tetragonal nickel tungsten oxide [P$\bar{4}$2$_1$m, tetragonal]
functional: r²SCAN+U
density ρ: 7.85 g/cm3
energy above the convex hull of competing phases: 37 meV/atom

cubic RbKNaSb [F$\bar{4}$3m, cubic]
functional: r²SCAN+rVV10
density ρ: 3.33 g/cm3
energy above the convex hull of competing phases: 13 meV/atom
cohesive energy: 1.98 eV/atom

orthorhombic SrCa$_5$Pb$_3$ [Imm2, orthorhombic]
functional: DFT-r2SCAN
density ρ: 4.46 g/cm3
energy above the convex hull of competing phases: 40 meV/atom
cohesive energy: 2.99 eV/atom

tetragonal Rb$_2$HgPdCl$_6$ [I4/mmm, tetragonal]
functional: r²SCAN+rVV10
density ρ: 4.12 g/cm3
energy above the convex hull of competing phases: 20 meV/atom
cohesive energy: 2.89 eV/atom